Within r²SCAN, an O atom (bonded to 2 In and 2 Zn; 2.64 Å from the defect) at an O vacancy (charge +2; the missing O was bonded to 3 In and 1 Ga; nearest metals Ga at 2.1 Å, In at 2.4 Å, In at 2.4 Å, In at 2.6 Å and In at 3.1 Å) in InGaZnO$_4$ (amorphous, low density, 5.53 g/cm³) (remark: not checked against measurements; a learned potential made the glass; without the cell's charged background, about 0.2 eV higher per unit of positive charge; with the core hole its sign may differ) is found to have an O 1s binding energy shift in the initial-state approximation, relative to the O mean in the pristine film of 0.20 eV and a defect-induced initial-state shift in the O 1s binding energy of the same atom of 0.39 eV.

Within rev-vdW-DF2, Sb on Te's site in free-standing monolayer 2H-MoTe2 (remark: a lower bound, as the guest's own compounds aren't counted; not checked against measurements) is found to have a formation energy of the neutral defect (Mo-rich, Sb from solid Sb) of 0.97 eV and a formation energy of the neutral defect (Te-rich, Sb from solid Sb) of 1.24 eV.

Within r2SCAN+rVV10, rutile TiO2 with 1 Sc for Ti and 1 Ta for Ti in 8 formula units (lowest arrangement found, stress-free, space group Cm) (remark: not checked against measurements; functionals give different space groups) is found to have an O weight at the valence band maximum (VBM) of 0.98 and a normalized projection of the CBM onto Ti atoms of 0.92.

Within r2SCAN+rVV10, a ferroelectric Pca2_1 Hf$_{0.5}$Zr$_{0.5}$O$_2$(001) film sandwiched between Mo(110) electrodes under short-circuit conditions (8 cation planes thick, ordered alloy, bcc Mo strained to fit the film, abrupt single-domain model, polarization counted from cubic fluorite, polarized from bottom to top, with one O vacancy between cation planes 5 and 6 from the bottom, on a site that is fourfold in the bulk, one per 79 Å², neutral cell, planes counted from the interface that the polarization points away from) (remark: not checked against measurements) is found to have a cation ⟨q$_{Bader}$⟩ in cation layer 1 of 2.45 e, a cation ⟨q$_{Bader}$⟩ in cation layer 2 of 2.67 e, a cation ⟨q$_{Bader}$⟩ in cation layer 3 of 2.67 e, a cation ⟨q$_{Bader}$⟩ in cation layer 4 of 2.67 e, a cation ⟨q$_{Bader}$⟩ in cation layer 5 of 2.54 e and a cation ⟨q$_{Bader}$⟩ in cation layer 6 of 2.59 e.

Within transition-state theory on ωB97M-V//PBE0-D3(BJ) with Lindemann falloff, the gas-phase reaction Al(CH2CHCH2)Cl2 → AlHCl2 + CH2CCH2 (remark: this method missed its lab check on main-group rates; a bond opens before this saddle, over an unknown barrier) is found to have a log k upper limit (base 10, k in s⁻¹) at 300 °C and 100 Pa N$_2$ of -4.8.

Si2H6 adsorbed on Si0.5Ge0.5(100)-(2×1), with one H on each dimer atom (coverage 0.82 per nm², intact) was studied in r2SCAN+rVV10 (remark: one random arrangement of the alloy; some Bader basins are ill defined), where its Bader charge on the adsorbate (net, positive for electron loss) equals -0.03 e.

the gas-phase dissociative electron attachment e⁻ + Y(NH2)2 → Y(NH2) + NH2⁻ was studied in CCSD(T)//ωB97X-D3(BJ) (remark: not checked against measurements), where its thermodynamic threshold (T = 0 K) equals 2.83 eV.

Within LAK, HfBi$_2$ [Pnnm, orthorhombic] (r²SCAN geometry, c < a < b setting) (remark: without dispersion, so weakly bound layers or chains may lie too far apart) is found to have a ⟨v$_F$⟩ of 4.00 ×10⁵ m/s.

the gas-phase dissociation Zn(iPr)2⁺ → Zn(iPr)⁺ + iPr was studied in ωB97M-V//ωB97X-D3(BJ) (remark: not checked against measurements), where its dissociation energy (T = 0 K) equals 1.61 eV.

Within r2SCAN+rVV10, a free-standing (001) slab of tetragonal (P42/nmc) Hf$_{0.5}$Zr$_{0.5}$O$_2$ with 6 cation layers (orientation given in the axes of a 3.6 × 3.6 × 5.2 Å cell, Hf planes alternating with Zr planes, 1 HF per surface, in-plane cell area 26 Å²) (remark: not checked against measurements; the film left that phase as it relaxed, and what it became depends on the search) is found to have a surface excess stress per side of the slab, parallel to the 5.06 Å cell axis (negative if compressive) of 1.39 N/m, an excess stress per surface transverse to the 5.06 Å cell edge (positive values tensile) of 0.51 N/m and an absolute in-plane excess shear stress per surface parallel to the 5.06 Å cell edge of 1.76 N/m.

monoclinic (P21/c) ZrO$_2$ with Al on 6.25% and Ge on 3.12% of cation sites and compensating vacancies on 1.56% of O sites (fully relaxed Zr$_{29}$Al$_2$GeO$_{63}$ supercell, one special quasi-random structure) was studied in r2SCAN+rVV10, where its effective coordination number of O equals 3.2 and its average first-shell bond length of O equals 2.104 Å.

Hf on Si's site paired with interstitial Si in Hf$_2$Si (dihafnium silicide) [I4/mcm, tetragonal] (most stable of the geometries considered) was studied in r2SCAN + dilute-defect thermodynamics with r2SCAN vibrations (remark: not checked against measurements), where its log10 of the equilibrium defect concentration per lattice site at 400 °C in the stoichiometric crystal equals -54.3, its base-10 logarithm of the equilibrium number of defects per lattice site at 400 °C in off-stoichiometric material with 0.2 at.% excess hafnium equals -46.3 and its base-10 logarithm of the equilibrium number of defects per lattice site at 400 °C in off-stoichiometric material with 0.2 at.% excess silicon equals -59.9.

An O atom (neighbours Ga at 1.89 Å (which has 5 O), In at 2.09 Å (5 O), In at 2.16 Å (4 O); 2.68 Å from the defect) at an O vacancy (charge +1; the missing O was bonded to 1 In and 2 Ga; nearest metals In at 2.1 Å, Ga at 2.1 Å, Ga at 2.8 Å, Ga at 3.2 Å and Ga at 3.3 Å) in amorphous In-Ga-Zn oxide (In:Ga:Zn = 1:3:2) was studied in LAK on r2SCAN geometries (remark: not checked against measurements; a learned potential made the glass; it may ionize in a larger cell; this form is never the stable one in HSE06), where its ¹⁷O isotropic hyperfine coupling constant equals -106 MHz, its principal value of A(¹⁷O) with the smallest magnitude equals -98.0 MHz, its intermediate-magnitude principal value of the ¹⁷O hyperfine tensor equals -99.0 MHz and its principal value of A(¹⁷O) with the largest magnitude equals -121 MHz.

Within HSE06//r2SCAN+rVV10, hydroxylated bixbyite In$_2$O$_3$(111), with 3.4 bridging OH per nm², after replacing 2.3 OH per nm² by Br (simulation cell with a 1.78 nm² cross-section parallel to the surface) is found to have a ΔE$_{vac}$ vs. the unmodified surface (referenced to the potential deep in the slab) of 1.31 eV.

A surface Cl atom (bonded to Hf of the adsorbate; 3.2 Å above the adsorbate-free surface's top heavy atom) beside reacted HfI4 (split into ClHfI3 (with Cl from the slab, with no bond to the surface) and I (on Si)) on Si(100)-(2×1) with the dangling bond of every dimer atom saturated by one Cl (coverage 0.85 × 10¹⁴ cm⁻²) was studied in HSE06 ΔSCF on r2SCAN+rVV10 geometries (remark: its lab check passed, but had no case like this; other products may be lower), where its Cl 2p3/2 XPS binding energy referred to the vacuum level of the surface before adsorption and calibrated to a single measured peak equals 204.81 eV.

Sn in place of one Rh atom in the top plane of the Rh(110) surface was studied in r2SCAN+rVV10 on rescaled rev-vdW-DF2 geometries (remark: the same calculation in rev-vdW-DF2 missed its lab check on pure metals), where its substitution energy referenced to solid α-Sn and solid Rh equals -2.47 eV.